Relaxed structures from a DFT study of an N vacancy near the interface of Si2N2O on Si(001)

They can include metastable forms and reference structures, such as a clean host or a free molecule. Learned potentials proposed many of the starting structures, and made any amorphous part.

A periodic cell (H8N49O25Si161, charge -1), relaxed in HSE06:
243
Lattice="11.5491 0 0 0 11.5491 0 -0.0578 0.2343 28.0609" pbc="T T T"
N 11.33 0.23 0.147
O 7.353 7.508 0.085
N 3.508 3.339 0.373
Si 9.503 3.904 0.72
Si 6.549 11.501 0.655
Si 5.888 7.649 0.841
Si 1.378 0.343 0.882
Si 5.106 3.7 0.935
Si 1.37 7.78 0.899
Si 9.71 0.103 0.963
Si 10.481 7.808 1.009
Si 2.081 4.027 1.146
Si 1.89 9.817 2.042
Si 5.817 1.81 2.116
Si 9.626 5.865 2.087
Si 5.963 9.658 2.088
Si 5.587 5.726 2.178
Si 9.531 2.057 2.251
Si 9.759 9.686 2.251
Si 1.671 2.088 2.412
Si 1.924 5.99 2.363
Si 7.643 5.816 3.448
Si 3.897 9.763 3.376
Si 3.806 1.913 3.489
Si 7.629 1.987 3.597
Si 11.477 5.777 3.602
Si 7.784 9.622 3.567
Si 0.089 9.753 3.622
Si 11.36 2.043 3.749
Si 3.829 5.933 3.689
Si 3.825 0.044 4.893
Si 3.832 3.882 4.87
Si 7.668 3.938 4.902
Si 7.679 7.706 4.914
Si 11.528 7.767 4.92
Si 3.863 7.9 4.916
Si 7.695 11.579 4.919
Si 11.507 0.077 5.023
Si 11.473 3.949 5.057
Si 1.921 0.069 6.306
Si 5.753 0.057 6.266
Si 1.927 3.893 6.278
Si 5.739 3.933 6.259
Si 9.536 3.936 6.348
Si 9.598 7.747 6.304
Si 1.92 7.784 6.275
Si 5.764 7.8 6.304
Si 9.572 11.593 6.348
Si 5.755 2.005 7.623
Si 1.933 5.826 7.62
Si 5.728 5.84 7.647
Si 1.916 1.994 7.663
Si 9.57 1.993 7.683
Si 9.577 5.84 7.704
Si 1.891 9.693 7.665
Si 5.755 9.717 7.674
Si 9.568 9.67 7.697
Si 3.839 2.016 9.009
Si 7.646 1.997 9.038
Si 11.523 1.995 9.011
Si 0.004 5.796 8.995
Si 3.814 5.814 9.027
Si 7.639 5.833 9.047
Si 3.82 9.706 9.031
Si 11.522 9.681 9.033
Si 7.648 9.708 9.069
Si -0.003 7.715 10.341
Si 3.826 0.115 10.379
Si 7.646 0.099 10.429
Si -0.013 3.894 10.414
Si 3.803 3.9 10.431
Si 7.646 3.9 10.433
Si 3.813 7.749 10.351
Si 7.631 7.76 10.39
Si 11.522 11.632 10.377
Si 1.903 0.149 11.739
Si 1.907 7.748 11.72
Si 5.699 7.722 11.74
Si 9.609 7.721 11.663
Si 9.605 11.63 11.744
Si 5.709 0.105 11.796
Si 1.884 3.89 11.839
Si 5.713 3.879 11.813
Si 9.601 3.886 11.777
Si 9.633 9.641 12.991
Si 1.898 9.731 12.981
Si 5.66 9.663 13.039
Si 5.71 5.812 13.148
Si 9.569 5.849 13.082
Si 1.909 5.862 13.148
Si 9.639 1.963 13.178
Si 1.877 1.979 13.277
Si 5.699 1.995 13.261
Si 7.657 9.536 14.222
Si 0.014 9.8 14.336
Si 11.484 5.982 14.427
Si 3.732 9.675 14.408
Si 7.714 1.932 14.524
Si 7.656 5.777 14.474
Si 3.821 5.807 14.571
Si 3.78 1.944 14.722
Si 11.49 1.994 14.69
Si 7.644 11.368 15.601
Si 7.583 7.745 15.746
Si 0.019 7.977 15.734
Si -0.031 4.129 15.833
Si 3.679 7.801 15.823
Si 7.792 3.885 15.897
Si 3.73 11.423 15.975
Si 11.465 11.473 15.993
Si 3.781 3.949 16.091
Si 9.555 8.215 16.901
Si 5.825 10.698 16.9
Si 5.625 8.173 17.064
Si 5.877 3.658 17.236
Si 9.367 11.122 17.157
Si 9.708 4.413 17.299
Si 1.756 4.504 17.326
Si 1.791 7.71 17.299
Si 1.793 11.143 17.453
O 9.293 0.999 18.012
N 1.641 6.085 18.033
N 9.091 9.59 18.019
N 6.087 2.199 18.277
H 10.021 3.341 18.262
O 5.33 7.261 18.438
Si 9.766 6.57 18.459
O 1.435 3.482 18.559
N 6.303 4.69 18.619
Si 6.162 0.503 18.732
N 1.959 0.807 18.658
N 8.267 7.164 19.093
Si 1.726 9.339 19.285
Si 5.502 5.972 19.425
Si 8.864 1.47 19.489
Si 1.763 2.25 19.525
Si 6.652 3.271 19.51
Si 8.32 8.864 19.452
N 11.015 6.958 19.648
N 4.87 11.231 19.605
Si 3.309 0.343 19.729
Si 1.123 6.488 19.664
O 0.147 9.535 19.763
N 7.508 0.498 19.879
H 7.907 6.695 19.917
O 6.843 9.408 19.923
N 8.255 3.029 19.967
N 4.118 5.128 20.012
N 3.404 2.055 20.073
N 2.159 7.855 20.262
O 10.145 1.205 20.446
N 2.525 10.528 20.489
Si 10.911 8.397 20.622
Si 4.148 3.428 20.715
Si 5.527 10.023 20.733
N 1.343 5.308 20.836
O 6.277 6.465 20.828
O 5.749 3.153 20.869
N 9.3 8.845 20.883
N 0.833 2.506 21.022
Si 3.005 5.5 21.243
N 4.752 8.6 21.417
Si 7.498 0.344 21.59
Si 10.853 2.091 21.61
Si 8.436 3.27 21.682
Si 3.078 8.147 21.733
O 10.041 3.507 21.81
Si 1.372 3.919 21.842
N 3.089 3.919 21.922
N 6.04 11.135 21.989
H 7.696 4.439 22.132
Si 5.92 7.46 22.089
O -0.005 8.231 22.125
Si 2.396 10.748 22.152
N 8.725 10.988 22.326
Si 8.727 9.302 22.427
N 8.045 1.775 22.489
N 3.084 6.615 22.507
O 3.598 11.7 22.62
N 7.211 8.471 22.697
O 1.089 11.445 22.771
N 2.579 9.261 22.925
Si 5.092 0.314 23.182
N 10.76 1.421 23.219
Si 9.148 0.721 23.395
N 5.158 2.024 23.372
H 6.047 2.502 23.358
N 0.821 4.272 23.483
N 5.395 6.404 23.468
H 6.836 8.835 23.572
Si 11.123 8.084 23.687
Si 0.836 1.073 23.857
O 7.956 6.063 23.868
N 10.549 6.511 23.929
N 9.759 9.137 23.876
N 2.217 2.126 23.967
Si 3.78 5.993 23.977
Si 3.887 2.623 24.295
N 3.508 4.329 24.46
Si 11.334 5.125 24.452
Si 6.535 5.979 24.612
Si 2.206 9.364 24.575
Si 1.909 3.675 24.684
Si 9.223 5.962 24.817
N 0.895 8.221 24.802
N 5.351 11.364 24.794
H 1.784 10.698 24.886
N 8.531 11.572 24.892
N 9.888 4.379 25.033
H 5.136 10.428 25.11
O 6.559 4.488 25.247
Si 9.224 10.038 25.244
O 0.577 0.707 25.426
N 3.207 6.795 25.408
O 3.459 9.306 25.687
O 6.447 7.124 25.773
N 0.661 5.57 25.911
Si 1.513 7.012 25.864
Si 5.417 0.983 26.045
N 4.138 2.099 25.973
N 6.871 1.955 26.126
O 8.103 9.195 26.081
O 8.926 6.7 26.236
N 9.802 1.745 26.31
N 1.639 3.26 26.347
O 10.421 10.495 26.259
Si 8.267 0.983 26.351
Si 9.772 3.44 26.446
Si 10.985 0.48 26.515
Si 6.885 3.618 26.598
Si 7.712 7.721 26.59
Si 3.548 7.973 26.625
Si 2.951 2.45 27.147
Si 0.8 4.437 27.265
N 8.38 3.874 27.369
N 1.987 7.719 27.377
O 5.463 11.669 27.44
O 5.803 4.209 27.602
N 10.796 3.977 27.704
O 4.708 8.05 27.716
H 10.013 8.182 27.661
O 2.411 1.032 27.792
N 8.149 0.298 27.993

A periodic cell (H8N49O25Si161, charge -1), relaxed in HSE06:
243
Lattice="11.5491 0 0 0 11.5491 0 -0.0578 0.2343 28.0609" pbc="T T T"
O 7.354 7.471 0.102
N 11.334 0.208 0.157
N 3.513 3.317 0.363
Si 9.507 3.892 0.722
Si 6.552 11.483 0.67
Si 1.382 0.322 0.893
Si 5.108 3.683 0.933
Si 5.891 7.626 0.858
Si 1.369 7.758 0.901
Si 9.713 0.096 0.976
Si 10.48 7.81 1.012
Si 2.087 4.011 1.133
Si 1.896 9.806 2.042
Si 5.823 1.805 2.122
Si 9.627 5.865 2.08
Si 5.966 9.649 2.095
Si 5.587 5.711 2.186
Si 9.536 2.057 2.256
Si 9.764 9.687 2.263
Si 1.674 2.084 2.41
Si 1.925 5.976 2.358
Si 7.647 5.831 3.446
Si 3.901 9.781 3.378
Si 3.809 1.931 3.489
Si 7.634 2.007 3.601
Si 11.478 5.792 3.597
Si 7.787 9.642 3.574
Si 0.097 9.771 3.626
Si 11.367 2.063 3.75
Si 3.827 5.947 3.686
Si 3.831 0.07 4.896
Si 7.701 0.057 4.924
Si 3.834 3.905 4.868
Si 7.675 3.964 4.902
Si 7.685 7.727 4.911
Si 11.537 7.788 4.914
Si 3.865 7.922 4.907
Si 11.514 0.103 5.026
Si 11.48 3.973 5.054
Si 1.928 0.113 6.309
Si 5.76 0.105 6.271
Si 1.932 3.935 6.275
Si 5.743 3.978 6.25
Si 9.546 3.98 6.343
Si 1.926 7.824 6.269
Si 5.767 7.841 6.291
Si 9.608 7.789 6.293
Si 9.579 0.09 6.353
Si 5.763 2.065 7.624
Si 1.942 5.874 7.613
Si 5.731 5.891 7.634
Si 1.923 2.046 7.664
Si 9.579 2.052 7.684
Si 9.593 5.892 7.691
Si 1.898 9.736 7.659
Si 9.577 9.712 7.69
Si 5.76 9.759 7.663
Si -0.018 2.067 9.013
Si 3.847 2.09 9.009
Si 7.655 2.094 9.04
Si 0.016 5.864 8.987
Si 3.822 5.88 9.018
Si 7.65 5.909 9.016
Si -0.018 9.738 9.027
Si 3.829 9.763 9.022
Si 7.653 9.765 9.054
Si 0.009 7.779 10.342
Si 3.82 7.813 10.347
Si -0.016 0.148 10.361
Si 3.838 0.181 10.36
Si 7.657 0.175 10.385
Si -0.002 3.977 10.414
Si 3.812 3.983 10.433
Si 7.657 4.02 10.434
Si 7.639 7.817 10.377
Si 1.917 0.23 11.718
Si 9.602 0.164 11.704
Si 1.919 7.83 11.724
Si 5.71 7.791 11.729
Si 9.614 7.789 11.653
Si 5.736 0.203 11.752
Si 1.893 3.996 11.84
Si 5.724 4.018 11.815
Si 9.615 4.019 11.781
Si 9.627 9.724 12.945
Si 1.913 9.823 12.973
Si 5.707 9.758 12.977
Si 9.623 2.062 13.108
Si 9.61 5.971 13.142
Si 1.891 2.072 13.24
Si 5.744 2.107 13.198
Si 5.678 5.934 13.21
Si 1.913 5.966 13.178
Si 7.672 9.594 14.205
Si 3.804 9.808 14.34
Si -0.008 9.916 14.284
Si 7.732 2.006 14.5
Si 7.659 5.847 14.489
Si -0.012 6.142 14.522
Si 3.841 2.128 14.627
Si 11.457 2.144 14.586
Si 3.769 5.952 14.671
Si 7.669 11.429 15.576
Si -0.032 4.205 15.805
Si 7.611 7.814 15.754
Si 0.069 8.206 15.823
Si 3.872 11.628 15.815
Si 7.785 3.938 15.898
Si 3.689 8.035 15.871
Si 11.406 11.663 15.856
Si 3.755 4.022 16.12
Si 9.582 8.293 16.928
Si 5.854 10.741 16.871
Si 1.861 11.331 17.019
Si 5.653 8.21 17.091
Si 5.865 3.661 17.228
Si 1.892 8.943 17.198
Si 9.374 11.173 17.152
Si 9.708 4.456 17.27
Si 1.689 4.467 17.37
O 9.268 1.044 18.002
N 1.534 5.948 18.077
N 9.108 9.652 18.05
N 6.079 2.184 18.264
H 9.993 3.394 18.252
O 1.359 3.208 18.4
Si 9.787 6.589 18.435
O 5.323 7.242 18.428
N 1.933 0.528 18.602
N 6.29 4.672 18.629
Si 6.148 0.487 18.726
N 8.267 7.191 19.031
Si 1.701 2.056 19.436
Si 5.457 5.939 19.421
Si 8.829 1.452 19.492
Si 6.628 3.247 19.511
Si 8.33 8.867 19.462
Si 1.078 6.346 19.618
Si 1.727 9.209 19.588
N 4.872 11.145 19.585
Si 3.307 0.219 19.676
N 10.99 6.917 19.68
H 7.86 6.695 19.817
N 7.484 0.465 19.877
O 6.842 9.367 19.939
O 0.148 9.491 19.914
N 3.352 1.941 19.973
N 8.23 3.004 19.984
N 4.083 5.065 20.008
N 2.139 7.712 20.344
O 10.094 1.122 20.445
N 2.56 10.44 20.544
Si 4.091 3.331 20.649
Si 10.878 8.307 20.688
Si 5.519 9.957 20.743
O 5.689 3.062 20.838
O 6.261 6.417 20.817
N 1.293 5.201 20.853
N 9.275 8.783 20.915
N 0.812 2.366 20.973
Si 2.956 5.398 21.246
N 4.741 8.529 21.433
Si 7.487 0.293 21.588
Si 10.835 1.992 21.597
Si 8.435 3.218 21.696
O 10.047 3.423 21.804
Si 1.341 3.79 21.806
Si 3.085 8.029 21.788
N 3.057 3.791 21.886
N 6.026 11.082 21.986
Si 5.918 7.393 22.096
H 7.702 4.384 22.169
O -0.019 8.154 22.176
Si 2.419 10.665 22.214
N 8.698 10.929 22.34
N 8.036 1.719 22.493
N 3.075 6.496 22.53
Si 8.705 9.245 22.455
N 7.194 8.413 22.719
O 3.604 11.628 22.67
O 1.092 11.356 22.787
N 2.59 9.167 22.963
Si 5.107 0.253 23.205
N 10.754 1.333 23.211
H 6.036 2.458 23.347
Si 9.133 0.661 23.403
N 5.16 1.96 23.385
N 0.793 4.16 23.466
N 5.395 6.343 23.479
H 6.812 8.763 23.596
Si 11.109 8.028 23.732
Si 0.826 0.997 23.86
O 7.963 6.026 23.889
N 10.548 6.452 23.949
N 9.744 9.084 23.905
N 2.21 2.044 23.971
Si 3.784 5.91 23.995
Si 3.876 2.552 24.294
N 3.49 4.252 24.448
Si 11.328 5.049 24.431
Si 6.539 5.934 24.624
Si 2.205 9.297 24.611
Si 1.89 3.597 24.675
Si 9.226 5.91 24.842
N 0.884 8.17 24.841
N 5.374 11.308 24.814
H 1.801 10.642 24.898
N 8.525 11.527 24.908
N 9.88 4.321 25.037
H 5.159 10.375 25.137
O 6.559 4.439 25.248
Si 9.213 9.994 25.269
O 0.567 0.636 25.428
N 3.214 6.732 25.419
O 3.459 9.247 25.715
O 6.447 7.073 25.79
N 0.676 5.494 25.883
Si 1.517 6.943 25.872
N 4.137 2.046 25.975
Si 5.423 0.941 26.054
N 6.873 1.919 26.136
O 8.087 9.152 26.099
N 9.804 1.702 26.316
N 1.634 3.191 26.347
O 8.93 6.657 26.258
O 10.405 10.451 26.288
Si 8.267 0.947 26.363
Si 10.982 0.434 26.528
Si 9.772 3.395 26.456
Si 6.887 3.582 26.605
Si 7.71 7.675 26.607
Si 3.551 7.907 26.642
Si 2.956 2.408 27.151
Si 0.804 4.384 27.254
N 8.382 3.838 27.376
N 1.989 7.649 27.388
O 5.466 11.64 27.456
O 5.809 4.192 27.602
N 10.798 3.947 27.706
O 4.71 8.006 27.731
H 10.007 8.191 27.666
O 2.424 0.995 27.809
N 8.151 0.277 28.009

A periodic cell (H16N99O50Si322, charge +1), relaxed in HSE06:
487
Lattice="11.5491 11.5491 0 -11.5491 11.5491 0 -0.0578 0.2343 28.0609" pbc="T T T"
O -4.189 7.508 0.089
O 7.346 7.483 0.101
N -0.224 0.232 0.164
N -0.219 11.772 0.172
N -8.043 14.875 0.37
N 3.509 14.878 0.375
Si -2.046 3.909 0.718
Si -5.003 11.497 0.681
Si 6.542 11.495 0.668
Si -2.04 15.462 0.733
Si -5.652 7.638 0.857
Si 5.888 7.628 0.87
Si 1.364 7.763 0.91
Si -10.17 11.881 0.893
Si 1.385 11.88 0.897
Si -6.448 15.241 0.944
Si 5.107 15.244 0.939
Si 1.366 19.309 0.908
Si -1.072 7.808 1.015
Si -1.843 11.649 0.987
Si 9.704 11.651 0.98
Si -1.071 19.354 1.012
Si 2.08 4.018 1.142
Si 2.084 15.568 1.149
Si -9.655 9.805 2.04
Si 1.896 9.805 2.044
Si -1.925 5.865 2.09
Si -5.586 9.649 2.099
Si 5.962 9.65 2.094
Si -5.732 13.357 2.127
Si 5.815 13.355 2.119
Si -1.923 17.417 2.099
Si 5.588 5.709 2.2
Si 5.594 17.265 2.187
Si -2.019 2.062 2.252
Si -1.79 9.68 2.264
Si -2.016 13.61 2.258
Si -1.79 21.229 2.256
Si 1.673 2.083 2.414
Si 1.922 5.978 2.368
Si 1.675 13.632 2.417
Si 1.922 17.529 2.371
Si -7.652 9.759 3.377
Si 3.899 9.759 3.378
Si -3.904 5.813 3.453
Si -7.744 13.463 3.491
Si 3.807 13.463 3.49
Si -3.905 17.362 3.458
Si -0.073 5.774 3.602
Si -3.764 9.619 3.574
Si 7.784 9.62 3.569
Si 0.095 9.748 3.624
Si -3.918 13.541 3.6
Si 7.629 13.539 3.595
Si -0.072 17.324 3.608
Si 0.093 21.297 3.62
Si -0.188 2.042 3.745
Si 3.824 5.93 3.696
Si -0.185 13.591 3.75
Si 3.831 17.481 3.689
Si -3.878 3.937 4.902
Si 3.831 3.88 4.871
Si -3.868 7.704 4.916
Si -0.018 7.764 4.919
Si -7.685 7.899 4.916
Si 3.863 7.899 4.917
Si -7.723 11.592 4.889
Si -3.851 11.582 4.915
Si 3.827 11.593 4.889
Si 7.699 11.581 4.912
Si 3.834 15.431 4.867
Si -3.876 15.487 4.907
Si -3.869 19.256 4.916
Si -0.018 19.315 4.921
Si -0.038 0.076 5.015
Si -0.036 11.625 5.019
Si -0.073 3.946 5.053
Si -0.071 15.496 5.056
Si -2.008 3.935 6.34
Si 1.928 3.893 6.273
Si -1.947 7.748 6.3
Si -5.783 7.803 6.3
Si 1.921 7.785 6.273
Si 5.765 7.803 6.3
Si -9.626 11.62 6.299
Si -5.794 11.611 6.257
Si -1.972 11.596 6.339
Si 1.925 11.62 6.299
Si 5.756 11.611 6.256
Si 9.577 11.595 6.337
Si 1.931 15.444 6.272
Si -5.808 15.485 6.252
Si -2.006 15.487 6.344
Si 5.742 15.486 6.25
Si -1.948 19.3 6.3
Si 1.922 19.335 6.273
Si 1.935 5.826 7.613
Si 5.731 5.842 7.638
Si -5.792 13.558 7.612
Si 5.759 13.558 7.611
Si 1.936 17.376 7.614
Si 5.732 17.391 7.638
Si -1.968 5.839 7.693
Si -5.79 9.724 7.665
Si -1.975 9.675 7.686
Si 1.895 9.698 7.657
Si 5.758 9.724 7.664
Si 9.572 9.676 7.688
Si -9.63 13.545 7.654
Si -1.971 13.546 7.671
Si 1.922 13.546 7.653
Si 9.578 13.543 7.67
Si -1.967 17.392 7.694
Si 1.895 21.247 7.657
Si -0.022 1.999 8.998
Si -3.905 5.83 9.031
Si 0.006 5.797 8.982
Si 3.818 5.818 9.013
Si -7.724 9.715 9.018
Si -0.023 9.689 9.02
Si 3.825 9.716 9.019
Si -7.705 13.572 8.994
Si -3.898 13.557 9.018
Si -0.021 13.551 8.996
Si 3.845 13.573 8.994
Si 7.652 13.553 9.017
Si -3.906 17.385 9.03
Si 0.007 17.351 8.984
Si 3.82 17.368 9.014
Si -0.024 21.239 9.02
Si -3.894 9.719 9.054
Si 7.651 9.72 9.056
Si -0.001 7.719 10.32
Si 3.821 7.755 10.33
Si -0.001 19.272 10.324
Si 3.821 19.305 10.331
Si -0.023 0.091 10.364
Si -0.012 3.898 10.401
Si -3.91 7.763 10.359
Si 7.637 7.766 10.363
Si -0.022 11.642 10.361
Si -7.718 11.675 10.364
Si -3.893 11.665 10.406
Si 3.834 11.675 10.365
Si 7.652 11.665 10.411
Si -0.01 15.448 10.399
Si 7.653 15.447 10.419
Si -7.739 15.455 10.416
Si -3.898 15.456 10.418
Si 3.813 15.454 10.416
Si -1.939 7.724 11.635
Si -1.942 19.28 11.637
Si -5.834 7.726 11.706
Si 5.71 7.728 11.712
Si 1.913 7.754 11.688
Si -9.642 11.71 11.72
Si -1.938 11.655 11.724
Si 1.908 11.715 11.717
Si 9.607 11.65 11.725
Si 1.913 19.309 11.692
Si -1.944 3.888 11.766
Si 1.889 3.894 11.815
Si -5.826 11.677 11.768
Si 5.719 11.675 11.778
Si -5.829 15.439 11.797
Si -1.944 15.446 11.76
Si 5.723 15.426 11.798
Si 1.891 15.45 11.813
Si -1.931 9.652 12.943
Si 1.903 9.74 12.94
Si -9.648 9.741 12.953
Si -5.86 9.677 12.983
Si 5.689 9.676 12.996
Si -1.932 21.204 12.952
Si -1.984 5.857 13.06
Si 1.917 5.87 13.114
Si -5.819 17.376 13.127
Si -1.982 17.411 13.057
Si 1.916 17.422 13.113
Si 5.737 17.365 13.112
Si -1.905 13.533 13.171
Si 9.645 13.522 13.176
Si -5.837 13.559 13.246
Si -9.669 13.539 13.26
Si 1.885 13.544 13.258
Si 5.707 13.552 13.266
Si -3.887 9.548 14.199
Si 7.66 9.545 14.213
Si -7.781 9.692 14.337
Si 3.755 9.693 14.339
Si 0.003 9.826 14.265
Si -0.005 21.376 14.279
Si -0.057 5.973 14.386
Si -0.063 17.547 14.384
Si -3.884 5.775 14.466
Si 3.829 5.803 14.53
Si -3.827 13.498 14.518
Si 7.723 13.486 14.529
Si -3.882 17.33 14.466
Si 3.844 17.348 14.507
Si -0.045 2.026 14.685
Si -7.764 13.52 14.697
Si 3.768 13.527 14.725
Si -0.039 13.612 14.674
Si -0.064 7.997 15.649
Si -3.909 11.377 15.581
Si 7.644 11.367 15.604
Si -3.968 7.754 15.719
Si 3.776 7.825 15.748
Si -3.949 19.299 15.734
Si 3.769 19.35 15.72
Si -0.025 19.549 15.666
Si -0.017 4.171 15.847
Si -0.006 15.751 15.848
Si -3.746 3.889 15.901
Si -7.758 11.432 15.908
Si 3.795 11.41 15.932
Si -0.145 11.508 15.906
Si -3.74 15.445 15.896
Si -0.115 23.037 15.947
Si 3.809 3.978 16.077
Si 3.797 15.551 16.087
Si -2.018 8.221 16.896
Si -5.709 10.687 16.897
Si 5.842 10.677 16.924
Si -1.995 19.775 16.912
Si 1.802 7.748 17.044
Si -5.903 8.174 17.058
Si 5.664 8.171 17.08
Si -2.196 11.147 17.139
Si 1.848 19.412 17.083
Si 9.359 11.12 17.166
Si 1.776 11.19 17.247
Si -5.654 15.212 17.227
Si 5.883 15.204 17.227
Si -1.831 4.431 17.318
Si 1.799 4.572 17.306
Si -9.721 11.093 17.264
Si -1.825 15.982 17.311
Si 1.793 16.197 17.325
N 1.686 6.246 18.008
N -2.4 9.613 18.02
N 9.098 9.592 18.048
O 9.27 12.548 18.009
O -2.249 12.559 18.008
N 1.684 17.852 18.027
N 1.907 20.987 17.982
O 1.724 9.455 18.061
H -1.507 3.368 18.289
N -5.457 13.74 18.258
N 6.062 13.731 18.266
H -1.497 14.908 18.269
O -6.212 7.249 18.418
O 5.318 7.251 18.431
O 1.488 3.462 18.483
Si -1.774 6.601 18.463
O 1.48 15.05 18.479
Si -1.776 18.14 18.466
N -9.6 12.186 18.613
N 1.88 12.212 18.616
N -5.247 16.233 18.622
N 6.31 16.226 18.616
Si -5.382 12.046 18.726
Si 6.116 12.04 18.754
N -3.246 7.207 19.131
N -3.285 18.711 19.091
Si 1.734 2.178 19.431
Si 5.499 5.964 19.427
Si 1.705 13.776 19.436
Si 5.5 17.507 19.41
Si -3.184 8.907 19.465
Si 8.306 8.855 19.477
Si -2.693 13.02 19.488
Si 8.831 12.996 19.491
Si -4.905 14.806 19.503
Si 6.634 14.798 19.505
N -0.477 7.09 19.588
N -6.668 11.205 19.606
N 4.805 11.188 19.631
N -0.522 18.595 19.644
Si 1.135 6.518 19.668
Si -8.214 11.875 19.715
Si 3.261 11.869 19.734
Si 1.123 18.106 19.685
Si 1.671 20.996 19.688
Si 1.452 9.395 19.792
H -3.648 6.731 19.932
O 6.819 9.396 19.923
N -4.043 12.043 19.877
N 7.468 12.029 19.885
H -3.643 18.231 19.91
N 4.105 5.121 19.996
O -4.669 9.411 19.953
N -8.171 13.584 19.97
N 3.346 13.583 19.958
N -3.301 14.576 19.962
N 8.234 14.556 19.965
N 4.105 16.663 19.978
O 0.097 21.198 20.037
N 2.148 7.879 20.299
N 2.127 19.452 20.336
O -1.415 12.732 20.444
O 10.108 12.706 20.442
Si -0.545 8.487 20.646
N -9.001 10.61 20.611
N 2.374 10.619 20.593
Si -7.428 14.949 20.661
Si 4.108 14.948 20.652
Si -0.695 19.949 20.722
N 1.336 5.293 20.781
O -5.279 6.452 20.81
Si -5.996 10.019 20.756
Si 5.524 10.004 20.761
O -5.836 14.662 20.839
O 5.696 14.65 20.835
N 1.349 16.863 20.785
O -5.283 18.013 20.829
N 0.807 2.469 20.936
N -2.154 8.965 20.857
N 0.801 14.052 20.945
N -2.313 20.348 20.937
Si 2.998 5.458 21.244
Si 3.009 17.018 21.233
N -6.78 8.594 21.427
N 4.74 8.584 21.431
Si -0.709 2.049 21.586
Si -4.048 11.908 21.596
Si 7.49 11.883 21.602
Si -0.711 13.637 21.601
Si -3.115 3.254 21.679
Si -3.119 14.831 21.677
O -1.504 3.479 21.774
Si 1.343 3.876 21.79
Si 3.099 8.121 21.795
O -1.509 15.062 21.783
Si 1.345 15.459 21.797
Si 3.112 19.683 21.795
N 3.058 3.866 21.873
N 3.06 15.423 21.871
N -5.505 11.145 21.997
N 6.027 11.13 21.997
H -3.853 4.428 22.122
Si -5.601 7.447 22.084
Si 5.915 7.439 22.11
H -3.862 16.004 22.111
O 0.015 8.233 22.165
O -0.03 19.731 22.189
Si -9.111 10.769 22.286
Si 2.392 10.77 22.283
N -2.825 11.011 22.34
N 8.709 10.975 22.341
Si -2.784 9.329 22.424
N 3.067 6.576 22.507
Si 8.69 9.292 22.481
N -3.505 13.341 22.489
N 8.039 13.314 22.49
N 3.097 18.131 22.496
O 3.606 11.734 22.616
N -4.275 8.436 22.66
N 7.173 8.471 22.736
O -7.923 11.718 22.734
O -10.458 11.427 22.832
O 1.067 11.423 22.875
N -8.939 9.246 22.984
N 2.606 9.253 22.975
N -0.795 1.407 23.206
Si -6.406 11.873 23.232
Si 5.103 11.878 23.202
N -0.792 12.992 23.218
N 0.805 4.253 23.43
Si -2.407 12.291 23.414
Si 9.139 12.261 23.41
N -6.381 13.585 23.391
N 5.151 13.585 23.379
H -5.504 14.084 23.435
H 6.037 14.068 23.411
N 0.805 15.815 23.438
N -6.138 6.41 23.465
N 5.385 6.385 23.47
H -4.549 8.649 23.619
H 6.787 8.812 23.616
Si -0.428 8.086 23.727
Si -0.452 19.622 23.751
Si 0.817 1.079 23.886
O -3.589 6.055 23.873
N -1.003 6.512 23.928
N -1.779 9.155 23.883
Si 0.814 12.653 23.904
O -3.602 17.601 23.874
N -1.815 20.678 23.914
Si 3.778 5.969 23.992
N -9.353 13.678 23.96
N 2.199 13.69 23.965
Si 3.797 17.538 23.982
N -1.021 18.05 23.959
Si -7.681 14.151 24.305
Si 3.87 14.17 24.308
N 3.491 4.314 24.436
Si -0.224 5.107 24.413
N 3.499 15.88 24.434
Si -0.233 16.651 24.429
Si -5.008 5.971 24.62
Si 2.213 9.35 24.641
Si -5.02 17.525 24.625
Si 2.2 20.897 24.639
Si 1.887 3.682 24.675
Si 1.892 15.253 24.683
Si -2.323 5.957 24.826
N 0.894 8.216 24.833
N -6.128 11.364 24.827
N 5.348 11.365 24.802
Si -2.343 17.49 24.838
N 0.882 19.759 24.842
H -9.779 10.685 24.921
H 1.807 10.694 24.933
N -3.014 11.589 24.905
N 8.52 11.571 24.906
N -1.664 4.369 25.017
N -1.671 15.906 25.031
H -6.295 10.416 25.131
H 5.169 10.422 25.115
O 6.546 16.029 25.244
Si 9.207 10.04 25.281
Si -2.327 10.053 25.257
O -4.999 16.037 25.262
N 3.211 6.789 25.404
O -10.984 12.255 25.445
N 3.219 18.356 25.393
O 0.569 12.263 25.458
O 3.465 9.289 25.739
O -5.093 7.123 25.772
O 6.436 7.136 25.768
O -8.105 9.31 25.75
N 0.694 5.521 25.855
Si 1.518 6.982 25.868
N 0.705 17.062 25.859
Si 1.524 18.529 25.866
N -7.422 13.627 25.972
N 4.131 13.642 25.974
O -3.452 9.192 26.067
O 8.088 9.194 26.112
Si -6.124 12.534 26.076
Si 5.414 12.532 26.06
N 6.865 13.505 26.133
O -2.615 6.701 26.239
N -4.679 13.513 26.152
O -2.644 18.234 26.25
N 1.638 3.237 26.339
O -1.133 10.497 26.274
N -1.749 13.294 26.336
N 9.797 13.295 26.314
N 1.643 14.789 26.344
O -1.139 22.047 26.28
Si -1.781 3.442 26.442
Si -3.285 12.538 26.38
Si 8.261 12.537 26.37
Si -0.57 12.029 26.549
Si 10.977 12.031 26.539
Si -1.78 14.988 26.461
Si -3.831 7.721 26.598
Si -4.664 15.176 26.621
Si 6.88 15.169 26.604
Si -3.851 19.263 26.608
Si 3.549 7.938 26.655
Si 3.549 19.503 26.652
Si -8.606 13.981 27.152
Si 2.947 13.985 27.157
Si 0.804 4.418 27.254
Si 0.809 15.967 27.263
N -3.171 3.882 27.363
N 1.983 7.668 27.388
O 5.459 11.665 27.447
N -3.168 15.433 27.382
N 1.991 19.208 27.39
O -6.094 11.676 27.469
O -5.751 15.771 27.613
O 5.798 15.765 27.602
N -0.757 3.993 27.691
O -6.834 8.02 27.73
O 4.703 8.005 27.744
H -1.537 8.186 27.666
N -0.752 15.545 27.703
H -1.538 19.719 27.662
O -9.145 12.565 27.795
O 2.41 12.566 27.798
N -3.403 11.843 28.011
N 8.144 11.849 28.005
